DFT results

| compound | case | theory | remark | result |
|---|---|---|---|---|
| amorphous In-Ga-Zn oxide (In:Ga:Zn = 1:2:1) | O atom (bonded to 1 In, 1 Ga and 2 Zn; to 1 In, 1 Ga and 1 Zn without the defect; 3.97 Å from the defect) at interstitial H (charge +1; as a hydroxyl; nearest metals Ga at 2.5 Å, Ga at 2.5 Å, Zn at 2.9 Å, In at 3.0 Å and In at 4.0 Å) | r2SCAN meta-GGA | such values missed their lab check; a learned potential made the glass; includes a lasting rearrangement of the glass | oxygen-17 quadrupolar coupling C_Q -2.64 MHz; asymmetry parameter of the nuclear quadrupole interaction 0.72 |
| a-In-Ga-O (cation ratio In:Ga = 1:1) | O atom (bonded to 2 In and 1 Ga at 1.88 to 2.18 Å), defect-free quenched configuration #6 | r2SCAN with semicore states | such values missed their lab check; a learned potential made the glass | oxygen-17 quadrupolar coupling C_Q 2.74 MHz |
| a-InGaZnO (In:Ga:Zn = 1:3:6) | O atom (bonded to 1 In and 3 Zn at 1.89 to 2.23 Å), defect-free quenched configuration #5 | LAK on r2SCAN geometries | such values missed their lab check; a learned potential made the glass | oxygen-17 quadrupolar coupling C_Q -1.08 MHz |
| a-Ga-Zn-O (cation ratio Ga:Zn = 2:1) | O atom (bonded to 3 Ga; 3.53 Å from the defect) at interstitial H (charge +1; as a hydroxyl; nearest metals Zn at 2.3 Å, Ga at 2.4 Å, Ga at 2.9 Å, Zn at 3.0 Å and Ga at 3.1 Å) | r2SCAN meta-GGA | such values missed their lab check; a learned potential made the glass; includes a lasting rearrangement of the glass | oxygen-17 quadrupolar coupling C_Q 6.85 MHz; asymmetry parameter of the nuclear quadrupole interaction 0.44 |
| amorphous In-Ga-Zn oxide (In:Ga:Zn = 1:1:4) | O atom (bonded to 1 Ga and 2 Zn; 3.30 Å from the defect) at interstitial H (charge -1; as a hydroxyl; nearest metals Zn at 2.3 Å, Zn at 2.7 Å, Zn at 2.7 Å, Ga at 2.8 Å and In at 2.8 Å) | r2SCAN meta-GGA | such values missed their lab check; a learned potential made the glass; metals trap two of the electrons, and in HSE06 such forms are almost never as stable as charge +1; includes a lasting rearrangement of the glass | oxygen-17 quadrupolar coupling C_Q 4.48 MHz; asymmetry parameter of the nuclear quadrupole interaction 0.28 |
| a-Ga-Zn-O (cation ratio Ga:Zn = 1:2) | O atom (bonded to 1 Ga and 2 Zn; 3.42 Å from the defect) at an O vacancy holding one H (charge -1; as H on metal; the missing O was bonded to 3 Ga; nearest metals Ga at 1.5 Å, Ga at 1.9 Å, Ga at 2.0 Å, Zn at 2.5 Å and Zn at 3.4 Å) | LAK on r2SCAN geometries | such values missed their lab check; a learned potential made the glass; it may ionize in a larger cell; metals trap two of the electrons, and in HSE06 such forms are almost never as stable as charge +1 | oxygen-17 quadrupolar coupling C_Q 5.00 MHz |
| a-In-Ga-O (cation ratio In:Ga = 1:2) | O atom (bonded to 2 In and 1 Ga; 3.95 Å from the defect) at interstitial H (charge +1; as a hydroxyl; nearest metals Ga at 2.5 Å, Ga at 2.7 Å, Ga at 2.7 Å, In at 2.7 Å and Ga at 3.3 Å) | LAK on r2SCAN geometries | such values missed their lab check; a learned potential made the glass | oxygen-17 quadrupolar coupling C_Q 5.18 MHz |
| a-InGaZnO (In:Ga:Zn = 10:1:1) | O atom (neighbours In at 2.07 Å (which has 5 O), In at 2.08 Å (5 O), In at 2.17 Å (6 O); 2.62 Å from the defect) at an O vacancy (charge 0; the missing O was bonded to 3 In and 1 Zn; nearest metals In at 2.1 Å, In at 2.1 Å, Zn at 2.6 Å, In at 2.9 Å and Zn at 3.7 Å) | HSE06 on r2SCAN geometries | such values missed their lab check; a learned potential made the glass; the sign means little, as η is near 1 | oxygen-17 quadrupolar coupling C_Q -4.16 MHz; asymmetry parameter of the nuclear quadrupole interaction 0.90 |
| amorphous In-Ga-Zn oxide (In:Ga:Zn = 2:3:1) | O atom (bonded to 1 In and 2 Ga; 3.07 Å from the defect) at an O vacancy with one H 3.9 Å away (charge -1; as H on metal; the missing O was bonded to 1 In, 2 Ga and 1 Zn; the metals nearest to the vacant site are Zn at 1.5 Å, Ga at 1.8 Å, Ga at 2.1 Å, Zn at 2.6 Å and In at 3.6 Å) | LAK on r2SCAN geometries | such values missed their lab check; a learned potential made the glass; metals trap two of the electrons, and in HSE06 such forms are almost never as stable as charge +1 | oxygen-17 quadrupolar coupling C_Q 4.94 MHz |
| a-Ga-Zn-O (cation ratio Ga:Zn = 5:1) | O atom (bonded to 2 Ga and 1 Zn; 3.28 Å from the defect) at an O vacancy holding one H (charge -1; as H on metal; the missing O was bonded to 3 Ga; nearest metals Ga at 1.8 Å, Ga at 1.8 Å, Ga at 1.9 Å, Zn at 3.6 Å and Ga at 3.6 Å) | LAK on r2SCAN geometries | such values missed their lab check; a learned potential made the glass; metals trap two of the electrons | oxygen-17 quadrupolar coupling C_Q 4.08 MHz |
| a-In-Ga-O (cation ratio In:Ga = 2:1) | O atom (bonded to 2 In and 2 Ga at 1.89 to 2.37 Å), defect-free quenched configuration #8 | LAK on r2SCAN geometries | such values missed their lab check; a learned potential made the glass; the sign means little, as η is near 1 | oxygen-17 quadrupolar coupling C_Q -2.50 MHz |
| amorphous InGaZnO4 of low density (5.24 g/cm³) | O atom (bonded to 1 In and 2 Ga; 3.69 Å from the defect) at an O vacancy (charge +2; the missing O was bonded to 1 In and 2 Ga; nearest metals Ga at 2.0 Å, In at 2.6 Å, Zn at 2.8 Å, Ga at 2.8 Å and Ga at 3.2 Å) | r2SCAN meta-GGA | such values missed their lab check; a learned potential made the glass; includes a lasting rearrangement of the glass | oxygen-17 quadrupolar coupling C_Q 5.24 MHz; asymmetry parameter of the nuclear quadrupole interaction 0.63 |
| amorphous In-Ga-Zn oxide (In:Ga:Zn = 3:1:1) | O atom (bonded to 2 In and 2 Zn; 2.36 Å from the defect) at an O vacancy holding one H (charge -1; as H on metal; the missing O was bonded to 2 In and 2 Zn; nearest metals Zn at 1.7 Å, In at 1.9 Å, Zn at 2.2 Å, In at 2.4 Å and Zn at 3.3 Å) | r2SCAN meta-GGA | such values missed their lab check; a learned potential made the glass; it may ionize in a larger cell; metals trap two of the electrons, and in HSE06 such forms are almost never as stable as charge +1 | oxygen-17 quadrupolar coupling C_Q 1.54 MHz; asymmetry parameter of the nuclear quadrupole interaction 0.88 |
| a-In-Zn-O (cation ratio In:Zn = 1:2) | O atom (bonded to 2 In and 2 Zn; 2.78 Å from the defect) at an O vacancy (charge +2; the missing O was bonded to 2 In and 2 Zn; nearest metals In at 2.4 Å, Zn at 2.5 Å, Zn at 2.7 Å, In at 2.8 Å and Zn at 2.9 Å) | LAK on r2SCAN geometries | such values missed their lab check; a learned potential made the glass; includes a lasting rearrangement of the glass | oxygen-17 quadrupolar coupling C_Q 2.50 MHz |
| amorphous In-Ga oxide (In:Ga = 3:1) | O atom (bonded to 4 In; 3.20 Å from the defect) at an O vacancy holding two H (charge +2; as one H on metal and a hydroxyl; the missing O was bonded to 4 In; nearest metals In at 2.2 Å, In at 2.2 Å, In at 2.2 Å, In at 2.7 Å and In at 3.8 Å) | r2SCAN meta-GGA | such values missed their lab check; a learned potential made the glass | oxygen-17 quadrupolar coupling C_Q -2.47 MHz; asymmetry parameter of the nuclear quadrupole interaction 0.85 |
| a-In-Zn-O (cation ratio In:Zn = 5:1) | O atom (bonded to 3 In and 1 Zn; 3.42 Å from the defect) at an O vacancy (charge +2; the missing O was bonded to 1 In and 2 Zn; nearest metals Zn at 2.0 Å, Zn at 2.1 Å, In at 2.3 Å, Zn at 3.2 Å and In at 3.6 Å) | HSE06 on r2SCAN geometries | such values missed their lab check; a learned potential made the glass | oxygen-17 quadrupolar coupling C_Q 3.40 MHz |
| a-In-Zn-O (cation ratio In:Zn = 2:1) | O atom (bonded to 2 In and 1 Zn at 2.06 to 2.11 Å), defect-free quenched configuration #7 | r2SCAN with semicore states | such values missed their lab check; a learned potential made the glass | oxygen-17 quadrupolar coupling C_Q -1.73 MHz |
| amorphous Ga-Zn oxide (Ga:Zn = 1:1) | O atom (bonded to 1 Ga and 3 Zn at 1.87 to 2.13 Å), defect-free, quenched sample 5 | r2SCAN with semicore states | such values missed their lab check; a learned potential made the glass | oxygen-17 quadrupolar coupling C_Q -3.79 MHz |
| a-InGaZnO (In:Ga:Zn = 3:2:1) | O atom (bonded to 1 Ga and 2 Zn at 1.80 to 1.95 Å), defect-free quenched configuration #8 | r2SCAN with semicore states | such values missed their lab check; a learned potential made the glass | oxygen-17 quadrupolar coupling C_Q 3.76 MHz |
| a-InGaZnO (In:Ga:Zn = 1:4:1) | O atom (bonded to 3 Ga at 1.85 to 2.16 Å), defect-free quenched configuration #5 | r2SCAN with semicore states | such values missed their lab check; a learned potential made the glass | oxygen-17 quadrupolar coupling C_Q -6.06 MHz |
| Ga2O3 (amorphous) | O atom (bonded to 3 Ga; 2.92 Å from the defect) (the lower in coupling of 2 such) at an O vacancy holding two H (charge +2; as one H on metal and a hydroxyl; the missing O was bonded to 3 Ga; nearest metals Ga at 1.8 Å, Ga at 1.9 Å, Ga at 2.3 Å, Ga at 3.0 Å and Ga at 3.7 Å) | r2SCAN meta-GGA | such values missed their lab check; a learned potential made the glass | oxygen-17 quadrupolar coupling C_Q 5.63 MHz; asymmetry parameter of the nuclear quadrupole interaction 0.24 |
| a-In-Ga-O (cation ratio In:Ga = 1:5) | O atom (bonded to 1 In and 2 Ga; 3.20 Å from the defect) at an O vacancy (charge +2; the missing O was bonded to 3 Ga; nearest metals Ga at 1.6 Å, Ga at 2.0 Å, Ga at 2.1 Å, In at 2.9 Å and Ga at 3.6 Å) | LAK on r2SCAN geometries | such values missed their lab check; a learned potential made the glass | oxygen-17 quadrupolar coupling C_Q 4.62 MHz |